DFT (r2SCAN) gives AlAu8Mg2 (Immm, No. 71) a real relative permittivity (n² − k²) at 633 nm of -16 and an ε″(633 nm) of 14.

DFT (r2SCAN) predicts that Ba2Ge3MgPt4 (P-4m2, No. 115) has a real relative permittivity (n² − k²) at 633 nm of -3.3 and an ε″(633 nm) of 9.3.

DFT (r2SCAN) predicts that LaNiZn11 (C2/m, No. 12) has a real relative permittivity (n² − k²) at 633 nm of -5.3 and an ε″(633 nm) of 30.

DFT (r2SCAN) predicts that Au2Si4Th3 (C2/m, No. 12) has a real relative permittivity (n² − k²) at 633 nm of 0.14 and an ε″(633 nm) of 19.

DFT (r2SCAN) gives AuCaPdY (Amm2, No. 38) a real relative permittivity (n² − k²) at 633 nm of -1.9 and an ε″(633 nm) of 12.

DFT (r2SCAN) gives LaPd2Sb2 (I4/mmm, No. 139) a real relative permittivity (n² − k²) at 633 nm of 1.7 and an ε″(633 nm) of 17.

r2SCAN+rVV10 gives In2LaSb4Sr2 (C2/m, No. 12) a real relative permittivity (n² − k²) at 633 nm of 11 and an ε″(633 nm) of 12.

DFT (r2SCAN) gives Pt5TaTi2 (Ibam, No. 72) a real relative permittivity (n² − k²) at 633 nm of 12 and an ε″(633 nm) of 23.

DFT (r2SCAN) predicts that Fe4Ge (I4/m, No. 87) has a real relative permittivity (n² − k²) at 633 nm of -1.5 and an ε″(633 nm) of 17.

DFT (r2SCAN) predicts that Ba5Rh2Zn5 (C2/m, No. 12) has a real relative permittivity (n² − k²) at 633 nm of -4.1 and an ε″(633 nm) of 14.

DFT (r2SCAN) gives AlGa2Sr (Pnma, No. 62) a real relative permittivity (n² − k²) at 633 nm of 10 and an ε″(633 nm) of 22.

DFT (r2SCAN) predicts that S8Sc5Zn (F-43m, No. 216) has a real relative permittivity (n² − k²) at 633 nm of 5.8 and an ε″(633 nm) of 0.87.

DFT (r2SCAN) gives AgAu2Mg2Sc2Zn (P-4m2, No. 115) a real relative permittivity (n² − k²) at 633 nm of -6.1 and an ε″(633 nm) of 8.0.

DFT (r2SCAN) gives Al2GaLa (Cmcm, No. 63) a real relative permittivity (n² − k²) at 633 nm of -8.1 and an ε″(633 nm) of 31.

DFT (r2SCAN) predicts that Ni2PdGa2 (P4/mbm) has a real relative permittivity (n² − k²) at 633 nm of -2.7 and an ε″(633 nm) of 12.

DFT (r2SCAN) predicts that Ge4Pd3Sr2Zn (P-4m2, No. 115) has a real relative permittivity (n² − k²) at 633 nm of -8.8 and an ε″(633 nm) of 11.